{"compound": "indium gallium zinc oxide", "space_group": "P2/m", "system": "(Zn(Ga) + H(i)) complex, Ga and Zn ordered in rows, charge +1, spin 1/2, about C1 symmetry, nucleus: In with 6 O at 2.15 to 2.24 Å, 4.66 Å from the atom with the most spin", "method": "DD-PBE0 on HSE06 geometries", "indium-115 quadrupole coupling constant eQV_zz/h [MHz]": 187, "net unpaired spin inside the atomic Voronoi polyhedron [electrons]": -0.001}
{"compound": "bare TiN(100) versus methylated amorphous SiO2 (a model of SiOCH), with 2.8 Si-CH3 and 1.4 OH per nm²", "system": "initial uptake of bis(ethylcyclopentadienyl)ruthenium after the inhibitor trimethoxy(phenyl)silane (100 Pa; a layer with a one-molecule gap in each cell wherever it stays), precursor pressure of 10 Pa", "method": "transition-state theory on r2SCAN+rVV10 (no better than guessing on published processes)", "remark": "this method missed its lab check on sticking probabilities; first steps on ideal surfaces, not a film's selectivity; one patch of a glass that a learned potential made; the limits are for a further step that takes 1 s or no time; the slab may have a lower form; this approach missed its lab check on selectivity; uptake on SiOCH may be too high; uptake on TiN(100) is rough", "lower limit of the base-10 logarithm of the rate of uptake on TiN(100) relative to that on SiOCH at 150 °C": 17.0, "lower limit of the base-10 logarithm of the rate of uptake on TiN(100) relative to that on SiOCH at 350 °C": 8.9, "upper limit of log10 of the uptake rate on TiN(100) over that on SiOCH at 150 °C": 20.9, "upper limit of log10 of the uptake rate on TiN(100) over that on SiOCH at 350 °C": 12.5}